DFT results

When Ba$_4$In$_2$Te$_2$S$_5$ (space group P4/mbm) is calculated with r2SCAN+rVV10 and r2SCAN, the hole Frohlich coupling is 2.01, the hole polaron binding is 54 meV, the hole polaron mass is 1.1 m_e and the mean longitudinal polar phonon is 26 meV.

We ran r²SCAN on Ba$_7$Pd(BO$_3$)$_6$ (space group R$\bar{3}$) and found that its hole Frohlich coupling is 10.1 and its mean longitudinal polar phonon is 44 meV.

We ran r²SCAN on α-LaSc$_3$(BO$_3$)$_4$ and found that its hole Frohlich coupling is 5.64 and its mean longitudinal polar phonon is 61 meV.

When GaAl2Sb3 (space group Cc) is calculated with r2SCAN+rVV10 and r2SCAN, the hole Frohlich coupling is 0.107, the hole polaron binding is 3.7 meV, the hole polaron mass is 0.34 m_e and the mean longitudinal polar phonon is 34 meV.